Simulation summary

We ran HSE06 on r2SCAN geometries on a Zn atom (bonded to 4 O at 1.94 to 2.15 Å) in amorphous InGaZnO4 quenched at 3 K/ps (no defects, quench #8) (remark: such values missed their lab check; a learned potential made the glass) and found that its ⁶⁷Zn quadrupole coupling C_Q (eQV_zz/h) is 34.3 MHz.
When a Zn atom (bonded to 4 O; 3.16 Å from the defect) at an O vacancy (charge +2; the missing O was bonded to 2 In and 2 Zn; nearest metals Zn at 1.7 Å, In at 2.6 Å, Ga at 3.0 Å, Zn at 3.1 Å and Zn at 3.2 Å) in amorphous phase of In-Ga-Zn-O with 1:1:2 cation stoichiometry is calculated with LAK on r2SCAN geometries (remark: such values missed their lab check; a learned potential made the glass; includes a lasting rearrangement of the glass), the ⁶⁷Zn quadrupole coupling C_Q (eQV_zz/h) is -15.3 MHz.
We ran HSE06 on r2SCAN geometries on a Zn atom (bonded to 4 O; 3.60 Å from the defect) at an O vacancy holding one H (charge +1; as H on metal; the missing O was bonded to 3 In; nearest metals In at 2.1 Å, In at 2.2 Å, In at 2.9 Å, In at 3.5 Å and Zn at 3.6 Å) in a-In-Zn-O (cation ratio In:Zn = 1:5) (remark: such values missed their lab check; a learned potential made the glass) and found that its ⁶⁷Zn quadrupole coupling C_Q (eQV_zz/h) is -16.9 MHz.
When a Zn atom (bonded to 4 O; to 5 O without the defect; 2.76 Å from the defect) at interstitial H (charge +1; as a hydroxyl; nearest metals In at 2.6 Å, In at 2.6 Å, Zn at 2.7 Å, Zn at 2.8 Å and Zn at 3.0 Å) in a-In-Zn-O (cation ratio In:Zn = 2:1) is calculated with LAK on r2SCAN geometries (remark: such values missed their lab check; a learned potential made the glass; includes a lasting rearrangement of the glass), the ⁶⁷Zn quadrupole coupling C_Q (eQV_zz/h) is -9.4 MHz.
We ran LAK on r2SCAN geometries on a Zn atom (bonded to 4 O at 1.87 to 2.05 Å) in a-In-Zn-O (cation ratio In:Zn = 1:3) (no defects, quench #3) (remark: such values missed their lab check; a learned potential made the glass) and found that its ⁶⁷Zn quadrupole coupling C_Q (eQV_zz/h) is -27.4 MHz.
When a Zn atom (bonded to 4 O; 3.43 Å from the defect) at an O vacancy holding two H (charge +2; as one H on metal and a hydroxyl; the missing O was bonded to 2 In and 1 Ga; nearest metals Ga at 1.7 Å, In at 2.1 Å, Zn at 3.2 Å, In at 3.3 Å and Zn at 3.4 Å) in amorphous In-Ga-Zn oxide (In:Ga:Zn = 5:1:6) is calculated with DFT-r2SCAN (remark: such values missed their lab check; a learned potential made the glass), the ⁶⁷Zn quadrupole coupling C_Q (eQV_zz/h) is -18.1 MHz and the quadrupolar asymmetry is 0.73.
When a Zn atom (bonded to 4 O at 1.92 to 2.01 Å) in amorphous phase of In-Ga-Zn-O with 2:1:1 cation stoichiometry (no defects, quench #3) is calculated with DFT-r2SCAN (remark: such values missed their lab check; a learned potential made the glass), the ⁶⁷Zn quadrupole coupling C_Q (eQV_zz/h) is 26.5 MHz and the quadrupolar asymmetry is 0.12.
When a Zn atom (bonded to 4 O; 2.58 Å from the defect) at interstitial H (charge -1; as a hydroxyl; nearest metals Ga at 2.2 Å, Zn at 2.2 Å, Ga at 2.5 Å, Zn at 2.6 Å and In at 3.1 Å) in amorphous In-Ga-Zn oxide (In:Ga:Zn = 4:2:3) is calculated with DFT-r2SCAN (remark: such values missed their lab check; a learned potential made the glass; metals trap two of the electrons, and in HSE06 such forms are almost never as stable as charge +1; includes a lasting rearrangement of the glass), the ⁶⁷Zn quadrupole coupling C_Q (eQV_zz/h) is 46.6 MHz and the quadrupolar asymmetry is 0.05.
We ran LAK on r2SCAN geometries on a Zn atom (bonded to 4 O; 2.64 Å from the defect) at an O vacancy holding two H (charge +2; as one H on metal and a hydroxyl; the missing O was bonded to 4 Zn; nearest metals Zn at 2.0 Å, Zn at 2.3 Å, Zn at 2.3 Å, Zn at 2.3 Å and Zn at 3.5 Å) in amorphous phase of In-Ga-Zn-O with 1:1:4 cation stoichiometry (remark: such values missed their lab check; a learned potential made the glass) and found that its ⁶⁷Zn quadrupole coupling C_Q (eQV_zz/h) is 25.3 MHz.
When a Zn atom (bonded to 4 O; 4.00 Å from the defect) at an O vacancy (charge +2; the missing O was bonded to 2 In and 1 Zn; nearest metals In at 2.1 Å, In at 2.4 Å, Zn at 2.7 Å, Ga at 3.1 Å and Zn at 3.4 Å) in amorphous phase of In-Ga-Zn-O with 2:1:2 cation stoichiometry is calculated with HSE06 on r2SCAN geometries (remark: such values missed their lab check; a learned potential made the glass), the ⁶⁷Zn quadrupole coupling C_Q (eQV_zz/h) is 27.4 MHz.
We ran DFT-r2SCAN on a Zn atom (bonded to 4 O at 1.95 to 2.08 Å) in amorphous phase of In-Ga-Zn-O with 3:1:2 cation stoichiometry (no defects, quench #1) (remark: such values missed their lab check; a learned potential made the glass) and found that its ⁶⁷Zn quadrupole coupling C_Q (eQV_zz/h) is -17.7 MHz and its quadrupolar asymmetry is 0.56.